First-principles data

When a Rh1 Sb1 Y1(110) slab (F-43m) (6.9 Å film) is calculated with AM05 (remark: doubtful: it includes the strain energy of another functional's geometry), the γ_surf is 1.23 J m-2.
We ran rev-vdW-DF2 on an Al5 Ga1 La2(010) slab (Amm2) (6.6 Å film) and found that its work function φ is 3.55 eV.
We ran PET-OMat-S (machine-learned potential) on Mo3 Nb4 V2 (P-3m1) and found that its volume per atom is 16.4 Å3/atom.
When MnPt3Sb8 (R-3) is calculated with MACE-MPA-0 (machine-learned potential) (remark: not the ground state), the Hill-averaged shear modulus G_H is 41.35 GPa, the Hill-averaged Young's modulus is 102.8 GPa, the elastic constant C11 is 118.0 GPa, the elastic constant C12 is 34.03 GPa, the elastic constant C13 is 45.01 GPa and the elastic constant C33 is 118.6 GPa.
When a neutral In self-interstitial (In_i) in In2 Rh1 S4 (Imma) (28-atom cell) is calculated with HSE06 hybrid DFT, the electronic density of states near the Fermi level (within about 0.4 eV) is 0.131 states/eV per atom.
When As3 W2 (C2/m) is calculated with HSE06 hybrid DFT, the electronic density of states near the Fermi level (within about 0.4 eV) is 0.260 states/eV per atom.
When a sheet of ZrW2O8 (P-3m1) (2 layers) is calculated with HSE06+D3(BJ), the electron affinity is 5.23 eV.
When Sc8Te11Se (C2) is calculated with MACE-MPA-0 (machine-learned potential), the Hill-averaged shear modulus G_H is 23.31 GPa, the Hill-averaged Young's modulus is 55.67 GPa, the highest Γ-point phonon frequency of the simulation cell is 235.9 cm⁻¹, the mixing energy relative to Sc2Te3 and Sc2Se3 in the Fddd structure is 4.239 meV atom⁻¹, the polycrystalline Poisson's ratio ν (Hill average) is 0.194 and the longitudinal sound velocity v_l (polycrystalline) is 3.482 km s⁻¹.
When neutral antisite In on the As sublattice (InAs) (site 7 of 7) in Al1 As7 In7 P1 (Pmm2) (32-atom cell) is calculated with GGA-PBEsol, the avg. 1NN radial relaxation around the defect (+ outward, − inward) is 0.138 Å and the largest displacement magnitude among host-lattice atoms is 0.173 Å.
We ran r2SCAN meta-GGA on Ba2 Fe1 Nb1 O6 (P4/mmm) (remark: not the ground state) and found that its unit cell dimension a is 4.033 Å and its cell length c is 8.268 Å.
We ran r2SCAN meta-GGA on a neutral Pd-on-Bi antisite in Pd3Bi2S2 (I213) (28-atom cell) and found that its avg. 1NN radial relaxation around the defect (+ outward, − inward) is 0.040 Å and its largest displacement magnitude among host-lattice atoms is 0.071 Å.
We ran GGA-PBEsol on a neutral B vacancy (VB) in B2 Ti3 (P4/mbm) (30-atom cell, B-rich) and found that its formation energy is 2.91 eV.
We ran GGA-PBEsol on a Ge1 Pd1 Ru1 Si1(010) slab (Pmn21) (11.3 Å film) (remark: doubtful) and found that its work function φ is 4.79 eV.
We ran r2SCAN meta-GGA on a neutral Mo vacancy (VMo) (site 1 of 2) in Mo4 W3 (I4/mmm) (35-atom cell, Mo-rich) and found that its formation energy is 3.46 eV.
When the (11-20) surface of ScCuSe2 (P3m1) (3.9 Å film) is calculated with GGA-PBEsol, the theoretical energy gap is 1.33 eV.
When P substituting for O (site 2 of 2) in NaZnSO4F (C2/c) (1 in 16) is calculated with r2SCAN meta-GGA, the total magnetization of the cell is 1 μB and the maximum spin magnetic moment on a single atom is 0.399 μB.
We ran BEEF-vdW on Ca2 Mn1 N3 (P-1) and found that its magnetic moment is 0.15 Bohr magnetons per atom.
We ran optB86b-vdW on a neutral Al vacancy (VAl) (site 3 of 3) in Al3 W1 (Pmm2) (32-atom cell, Al-rich) (remark: doubtful: it includes the strain energy of another functional's geometry) and found that its formation energy is 1.89 eV.
When a Nb1 Ni1 Ta1(010) slab (Fddd) (6.3 Å film) is calculated with GGA-PBEsol, the electronic density of states near the Fermi level (within about 0.2 eV) is 1.179 states/eV per atom.
When Hf3 Pt3 Ti2 (P63/mcm) is calculated with GGA-PBEsol, the electronic density of states near the Fermi level (within about 0.4 eV) is 0.910 states/eV per atom.
We ran DFT-LDA on the (11-20) surface of MgCdSe2 (R-3m) (3.9 Å film) and found that its E_vac − E_VBM is 5.58 eV.
We ran GGA-PBEsol on Cr8 Ti1 V3 (P-4m2) and found that its electronic density of states near the Fermi level (within about 0.4 eV) is 1.081 states/eV per atom and its mixing energy relative to TiCr2 and VCr2 in the Fd-3m structure is -4.831 meV atom⁻¹.
When a neutral Se vacancy (site 2 of 4) in Mg2Cd3SSe4 (Cm) (30-atom cell, from the pure elements) is calculated with GGA-PBEsol, the formation energy is 2.60 eV.
We ran r2SCAN meta-GGA on Ge2 Pd1 Y1 (P21/m) and found that its unit cell dimension a is 4.040 Å, its b lattice parameter is 4.276 Å, its cell length c is 9.205 Å, its density is 7.289 g/cm3, its mean nearest-neighbour (NN) spacing is 2.634 Å and its conventional unit-cell parameter β is 102.7 degrees.